DFT results

formula, symmetry, system, functional, remark, maximum zone-center phonon frequency (no LO-TO splitting) [1/cm]
BeCu2SiS4, "I-42m, #121", (100) plane strained biaxially by +3%, DFT (PBEsol), without LO-TO splitting, 560
Mn4TlAl, Cmmm, -, r2SCAN meta-GGA, without LO-TO splitting, 348
As2SSe2, "C2/m, #12", -, r2SCAN+D3(BJ), without LO-TO splitting, 338
Ba2AuCu, "P4/mmm, #123", -, DFT (PBEsol), without LO-TO splitting, 101
Zn3Te2Se, "Immm, #71", -, SevenNet-l3i5 (machine-learned potential), without LO-TO splitting, 124
Hf2PTe2, "R-3m, #166", lattice fixed to that of Hf2PSe2, optB88-vdW, without LO-TO splitting, 369
Pd2PtIn3, P-3m1, -, HSE06 hybrid DFT, without LO-TO splitting, 155
FeCd2Ag, "P4/mmm, #123", (001) plane strained biaxially by +2%, MACE-MPA-0 (machine-learned potential), without LO-TO splitting, 178
RbLi2As, "R3m, #160", -, DFT (PBEsol), without LO-TO splitting, 434
TiNiSi4, "R-3m, #166", -, HSE06 hybrid DFT, without LO-TO splitting, 425
Sn3Ge4C, "P3m1, #156", under uniaxial strain of +2% in the [0001] direction, r2SCAN meta-GGA, without LO-TO splitting, 552
LiRu2Si, Fm-3m, on the lattice of LiCo2Si, DFT (PBEsol), without LO-TO splitting, 652
Al5N2P2As, "R3m, #160", under uniaxial strain of -2% in the [1-100] direction, PET-OMat-S (machine-learned potential), without LO-TO splitting, 690
MoRh2Zn, "P4/mmm, #123", -, vdW-DF-cx, without LO-TO splitting, 253
BaCaB2O5, C2, -, DFT (PBEsol), without LO-TO splitting, 1325
ScSb2, I4/mcm, -, r2SCAN meta-GGA, without LO-TO splitting, 251